{"formula": "V3Ir on Si(111)", "xc": "DFT (r2SCAN)", "interface energy [J/m²]": 0.37}
{"formula": "Ba3W2O9 (11-23) [R-3c] on a potassium selenide (110) [Fm-3m] substrate", "xc": "r2SCAN+rVV10", "ideal work of separation [J/m²]": 0.57, "d_min (film–substrate) [Å]": 2.58, "interfacial dipole [eV]": 0.50}
{"formula": "hafnium oxide (110) [Fm-3m] on a silicon diselenide (010) [Ibam] substrate", "xc": "r2SCAN+rVV10", "ideal work of separation [J/m²]": 0.36, "d_min (film–substrate) [Å]": 2.83, "interfacial dipole [eV]": 0.48}
{"formula": "rubidium telluride (110) [Fm-3m] covered by Nb3Se4 (10-10) [P63/m]", "xc": "r2SCAN+rVV10 with HSE06 band edges", "remark": "this method failed a lab check: a barrier's change between two metals on one substrate", "n-type Schottky barrier [eV]": 1.62, "p-type Schottky barrier [eV]": 0.90}